Calculated properties

lacunar spinel GaNb4S8 by revPBE+D3 => spin moment of Nb 0.00 μB
C15 NbCr2 [Fd-3m] by MS2 => spin moment of Nb 0.00 μB, spin moment of Cr 0.00 μB
A15 Nb3Al [Pm-3n] by revTPSS => spin moment of Nb 0.00 μB
NbMn2 Laves phase by HSE => spin moment of Nb 0.44 μB, spin moment of Mn 3.99 μB
C15 NbCo2 by vdW-DF-cx => spin moment of Nb 0.00 μB, spin moment of Co 0.00 μB
NbFeSb half-Heusler by GGA-PBEsol => spin moment of Nb 0.00 μB, spin moment of Fe 0.00 μB